TM run on Cd7HgS6Te2 (space group P3m1), V_Te^0 center (site 2 of 2), supercell size: 48 atoms, reference: pure elements (remark: doubtful: it includes the strain energy of another functional's geometry) finished: defect formation energy = 1.5 eV
MACE-MPA-0+D3(BJ) (machine-learned potential) run on CsCu3S2 (space group P-3m1), V_S^0 center, supercell size: 36 atoms, reference: pure elements finished: defect formation energy = 3.2 eV
r²SCAN run on Mg4Y3Cu2 (space group C2/m) finished: shortest interatomic distance d_min = 2.638 angstrom
GGA-PBEsol run on V12Ga2NiPd (space group Fm-3) finished: N(E) within ~0.4 eV of EF = 1.312 states/eV per atom, spin polarisation in the vicinity of the Fermi level = 2.35 %, maximum site-projected spin moment = 0.166 Bohr magnetons, energy relative to the composition-weighted average of V6GaNi and V6GaPd in their Pm-3 forms = -5.690 meV atom⁻¹
HSE run on (001) Au2Cu surface (space group I4/mmm), 5.7 Å thick film finished: calculated band gap Eg = 0.0 eV
r²SCAN run on (110) MoRh3Al2 surface (space group P4/mmm), 6.1 Å thick film finished: N(E) within ~0.2 eV of EF = 0.657 states/eV per atom
DFT-LDA run on (11-20) CuZnOS surface (space group P3m1), 8.3 Å thick film finished: surface energy = 0.9 J/m^2
DFT-LDA run on ZrTi5C6 (space group P-3m1), neutral Ti vacancy (site 3 of 3), 48-atom cell (remark: doubtful: the cell's symmetry or starting geometry may have kept it from a lower structure) finished: N(E) within ~0.4 eV of EF = 0.247 states/eV per atom
DFT-LDA run on GaSnTe (space group C2/m) finished: N(E) within ~0.4 eV of EF = 0.184 states/eV per atom
PBEsol+DMFT run on manganese distannide (space group I4/mcm) finished: maximum PM-phase persistent d-shell moment = 3.002 Bohr magnetons, max. instantaneous d moment = 3.287 Bohr magnetons
GGA-PBEsol run on Y3Cu4Si4 (space group C2/m), Co_Cu center, 1 in every 12 substituted finished: unit cell dimension a = 7.660 angstrom, lattice parameter b = 13.49 angstrom, unit-cell parameter c = 4.081 angstrom, ⟨dNN⟩ (dopant site, 5-fold coordination) = 2.421 angstrom, lattice volume change on a per-atom basis = -0.487 %
HISS run on CuAsTe3 (space group Cmc21) finished: calculated lowest direct band-gap energy E_dir = 0.596 eV